Q: What does HSE06 give for rhombohedral Li6ZnV3O3H6F23 (space group R3)?
A: The computed Eg^dir is 5.53 eV, the D_calc is 1.89 g/cm3 and the ΔE vs. competing phases is 43 meV/atom.

Task: estimate the HSE06 result for In2GaAlAs4 (space group I-4).
Answer: computed Eg^dir 1.18 eV

Q: What does r²SCAN+rVV10 give for TeSeO (space group P21/c)?
A: The computed Eg^dir is 1.75 eV.

Q: What does HSE06 give for orthorhombic strontium bromide (space group Pnma)?
A: The computed Eg^dir is 5.64 eV.

Q: What does r2SCAN give for orthorhombic sodium niobate (space group Pbcm)?
A: The computed Eg^dir is 4.26 eV.
In the lab, NaNbO3 (orthorhombic perovskite, Pbcm) shows a band gap of 3.45 eV.

Q: What does r2SCAN give for tetragonal NiZrWN4 (space group I4/mcm)?
A: The computed Eg^dir is 1.01 eV.

Q: What does r2SCAN give for hexagonal barium carbonate (space group P-6c2)?
A: The computed Eg^dir is 4.00 eV.

Task: estimate the HSE06 result for α-La2WO6.
Answer: computed Eg^dir 4.41 eV, D_calc 6.86 g/cm3 and ΔE vs. competing phases 7 meV/atom

Q: What does HSE06 give for orthorhombic HfGeS3 (space group Pnma)?
A: The computed Eg^dir is 1.62 eV and the computed energy gap including spin-orbit interaction is 1.60 eV.

Q: What does r2SCAN give for rocksalt rubidium fluoride?
A: The computed Eg^dir is 6.48 eV.
Experimentally, it has a band gap of 10.0 eV (approximate value).

Task: estimate the r²SCAN0 result for cubic beryllium fluoride (space group Ia-3d).
Answer: computed Eg^dir 11.76 eV, D_calc 2.07 g/cm3 and ΔE vs. competing phases 10 meV/atom
As measured, BeF2 (amorphous, glass) has a density of 1.982 g/cm³.

Task: estimate the HSE06 result for tetragonal InHf2TaO8 (space group I-42m).
Answer: computed Eg^dir 4.61 eV and computed energy gap including spin-orbit interaction 4.56 eV

Q: What does r2SCAN give for triclinic Sr4O2(SO4)S (space group P1)?
A: The computed Eg^dir is 2.68 eV.

Task: estimate the r²SCAN+U+rVV10 result for monoclinic Co2Sb2O5 (space group P21/c).
Answer: computed Eg^dir 1.91 eV

Q: What does HSE06 give for monoclinic RbTlI2Br2 (space group C2/c)?
A: The computed Eg^dir is 2.32 eV, the D_calc is 4.16 g/cm3 and the ΔE vs. competing phases is 14 meV/atom.

Task: estimate the HSE06 result for rhombohedral ZnAlAsTe (space group R3m).
Answer: computed Eg^dir 1.88 eV

Q: What does HSE06 give for trigonal NiCoMnMo4B7N7S8Cl6 (space group P3)?
A: The computed Eg^dir is 1.85 eV.

Q: What does r²SCAN+rVV10 give for monoclinic NiSnSb2S6 (space group C2/m)?
A: The computed Eg^dir is 1.13 eV.

Task: estimate the r2SCAN result for triclinic Ta2NbO8 (space group P-1).
Answer: computed Eg^dir 2.86 eV

Q: What does r2SCAN give for orthorhombic CuGe2N3 (space group Cmc21)?
A: The computed Eg^dir is 1.38 eV.

Q: What does r²SCAN+U give for V25O32 (space group P1)?
A: The computed Eg^dir is 0.25 eV.

Q: What does HSE06+D3 give for triclinic ScHf(CN2)2N (space group P-1)?
A: The computed Eg^dir is 3.72 eV and the D_calc is 4.54 g/cm3.

Q: What does r²SCANh give for Ti2P4TeSe11 (space group P1)?
A: The computed Eg^dir is 1.88 eV, the computed energy gap including spin-orbit interaction is 1.80 eV, the D_calc is 3.70 g/cm3 and the ΔE vs. competing phases is 17 meV/atom.

Task: estimate the HSE06 result for KNa2AcBi2Se6 (space group C2/m).
Answer: computed Eg^dir 2.84 eV